First-principles data

Within r²SCAN, cubic Bi₂Ca₆NO (space group Fm3̄m, cubic) is found to have a computed VBM–CBM gap of 0.00 eV.
tetragonal GaIrSr (space group P4/nmm, tetragonal) was studied in r²SCAN, where its imaginary part of the interband dielectric function at 3 eV equals 11 and its imaginary part of the interband dielectric function at 5 eV equals 4.6.
Within r2SCAN+U, Ba4Sn3MoO12 (space group I4/mmm) is found to have an effective mass of electrons of 10.00 m_e.
Within r²SCAN, orthorhombic Mg₅PPd₆ (space group Cmmm, orthorhombic) is found to have an imaginary part of the interband dielectric function at 0.5 eV of 88, an imaginary part of the interband dielectric function at 0.75 eV of 45, an imaginary part of the interband dielectric function at 1 eV of 28, an imaginary part of the interband dielectric function at 1.25 eV of 17, an imaginary part of the interband dielectric function at 1.5 eV of 14 and an imaginary part of the interband dielectric function at 2 eV of 10.
monoclinic ScTe₄Zr (space group P2/m, monoclinic) was studied in r2SCAN+rVV10, where its closest Sc–Te contact distance equals 2.89 Å and its closest Zr–Te contact distance equals 2.89 Å.
Within r²SCAN, monoclinic BaF₈HfIn₂ (space group P2/m, monoclinic) is found to have a formation energy per atom of -3.28 eV atom⁻¹.
triclinic C₁₇H₁₃BrN₄O₂ (space group P1̄, triclinic) was studied in r2SCAN+rVV10, where its electron density-of-states effective mass equals 4.1 m_e, its electron effective density of states (Nc) at room temperature equals 2.1e+20 cm^-3, its spacing of the two lowest CBs equals 0.05 eV, its hole effective mass equals 9.0 m_e, its mdh* equals 8.5 m_e and its effective valence band density of states (300 K) equals 6.2e+20 cm^-3.
NaU3O8 (space group P-62m) was studied in r2SCAN+U, where its Vzz(Na) equals 0.84 ×10²¹ V/m², its electric field gradient asymmetry η at the sodium nucleus equals 0.00, its magnitude of CQ(Na) equals 2.12 MHz and its position of the highest-frequency peak in the sodium NQR spectrum equals 1.06 MHz.